DFT results

crystal; space group; system; method; remark; result
BaPt; P63/mmc; cell and coordinates from the r²SCAN meta-GGA; r²SCAN; -; "specific Sharvin conductance, (0001) plane 0.143 ×10¹⁵ S/m²; specific Sharvin conductance, (10-10) plane 0.143 ×10¹⁵ S/m²; specific Sharvin conductance, (11-20) plane 0.143 ×10¹⁵ S/m²; specific Sharvin conductance, (10-11) plane 0.155 ×10¹⁵ S/m²"
D022-TiGa3; I4/mmm; (101)-oriented single crystal, current direction [010], completely diffuse boundary scattering at the surfaces; r2SCAN + a Boltzmann size-effect model; "not checked against measurements; its bulk resistivity comes from a calculation that missed its lab check"; "line resistivity at 295 K (5 nm CD, aspect ratio 1) 45.3 μΩ-cm; line resistivity at 295 K (10 nm CD, aspect ratio 1) 28.0 μΩ-cm; line resistivity at 295 K (20 nm CD, aspect ratio 1) 19.3 μΩ-cm"
gallium(III) nitride; -; complex formed by a substitutional phosphorus impurity at the nitrogen site and hydrogen at an interstitial site, charge 0, spin 1/2, about Cs symmetry, nucleus: P with 1 H at 1.69 Å and 4 Ga at 2.22 to 2.27 Å, part of the defect, 1.69 Å from the atom with the most spin; r2SCAN on HSE06 geometries; "this charge is never the stable one; the isotropic part lacks core polarization"; "isotropic hfcc a(³¹P) 315 MHz; anisotropic part of the ³¹P hyperfine tensor, (A∥ − a_iso)/2 27.2 MHz"
amorphous In-Zn mixed oxide with a molar In-to-Zn ratio of 1:2; -; "Zn atom (bonded to 4 O; 3.69 Å from the defect) at an O vacancy holding one H (charge -1; as H on metal; the missing O was bonded to 1 In and 3 Zn; nearest metals In at 1.9 Å, Zn at 1.9 Å, Zn at 2.3 Å, Zn at 2.4 Å and Zn at 3.6 Å)"; LAK on r2SCAN geometries; "such values missed their lab check; a learned potential made the glass; it may ionize in a larger cell; metals trap two of the electrons, and in HSE06 such forms are almost never as stable as charge +1"; nuclear quadrupole coupling constant C_Q of ⁶⁷Zn -20.2 MHz
polar orthorhombic ZrO2 (space group 29) with cation-site B at 6.25% and compensating O vacancies on 1.56% of the O sublattice; -; mechanically free, single Zr30B2O63 SQS, monodomain, long axis as 1, polarization as 3, sign of P taken from the fluorite reference; HSE; not checked against measurements; "elastic stiffness constant C44 74 GPa; elastic stiffness constant C55 71 GPa; elastic stiffness constant C66 104 GPa"
YPd2In; Fm-3m; cell and coordinates from the r²SCAN meta-GGA; HSE; the lattice has imaginary phonons at 295 K in one or more functionals; "specific Sharvin conductance, (001) plane 0.680 ×10¹⁵ S/m²; specific Sharvin conductance, (110) plane 0.720 ×10¹⁵ S/m²; specific Sharvin conductance, (111) plane 0.759 ×10¹⁵ S/m²"
In2Bi; P63/mmc; cell and coordinates from the r²SCAN meta-GGA; HSE; without dispersion, so weakly bound layers or chains may lie too far apart; average Fermi velocity 11.6 ×10⁵ m/s
surface reaction CH3OH_ads → CH3O_ads + H_ads on TiN(100), N/Ti termination; -; -; rev-vdW-DF2; not checked against measurements; reaction energy E_rxn, non-interacting separate adsorbates -0.21 eV
the reaction Mo(acac)3(g) + 9/2 O2(g) → Mo(s) + 15 CO(g) + 21/2 H2(g); -; acac: acetylacetonate; ωB97M-V with measured sublimation enthalpies; this method missed its lab check; reaction enthalpy at 298 K -3.88 eV
amorphous In-Ga-Zn oxide (In:Ga:Zn = 1:4:1); -; "Ga atom (bonded to 5 O; 3.62 Å from the defect) at an O vacancy (charge +2; the missing O was bonded to 2 In and 1 Ga; nearest metals Ga at 2.2 Å, In at 2.5 Å, In at 2.6 Å, Ga at 3.1 Å and In at 3.4 Å)"; r²SCAN; "such values missed their lab check; a learned potential made the glass"; "⁷¹Ga C_Q 22.2 MHz; asymmetry η_Q of the quadrupole coupling tensor 0.30"
substitutional P on Al sites at the NiAl(110)/TaN(0001) interface (WC-type TaN, Ta-terminated); -; interfacial solute density of one atom per 1.51 nm², 13:20 surface cells in coincidence at 16.1°, TaN side strained by 1.5% and -0.6%; GGA-PBEsol; "not checked against measurements; an idealized interface, with no sites tried inside the TaN"; ΔE_seg for the lowest-energy segregation site, bulk NiAl substitutional reference (negative = attractive) -1.55 eV
HfO2(-111) (monoclinic, clean surface); -; ordered monolayer of the thiol C6HF5S (R-SH → RS* + H*, R = pentafluorophenyl, H* on a surface anion), coverage 2.29 molecules nm⁻², 1 per surface cell; BEEF-vdW on rev-vdW-DF2 geometries; not checked against measurements; reaction energy per molecule relative to the uncoated surface and gas-phase molecules (negative = favorable) -1.60 eV
Zr-doped rutile TiO2 (1 Zr replacing Ti in 8 formula units); -; epitaxial (101) film fully strained on IrO2, P-1 phase; r2SCAN+rVV10; "not checked against measurements; for one orientation of the dopants"; "CN_eff(Zr) 6; maximum atomic displacement of Zr relative to its ideal position 0.00 Å; maximum atomic displacement of O relative to its ideal position 0.15 Å"
the reaction CCN* → CN* + C* on Si-terminated tetragonal MoSi2(112); -; -; rev-vdW-DF2; "not checked against measurements; the surface itself rearranges"; reaction energy E_rxn, non-interacting separate adsorbates 1.03 eV
the gas-phase dissociative ionization e⁻ + tBuBr → CH3CBrCH3 + CH3⁺ + 2 e⁻; -; parent molecule: tert-butyl bromide; B2GP-PLYP-D3(BJ)//ωB97X-D3(BJ); this method's mean absolute error is over its lab check's limit; thermochemical threshold at 0 K 13.39 eV
perovskite GdScO3; -; stress-free, space group Pnma; r2SCAN+rVV10; not checked against measurements; "mean Gd–X distance (X = bonded atom) 2.358 Å; shortest bond distance involving gadolinium 2.245 Å; CN_eff(Gd) 6; maximum atomic displacement of Gd relative to its ideal position 0.37 Å; mean Sc–X distance (X = bonded atom) 2.094 Å; shortest bond distance involving scandium 2.078 Å"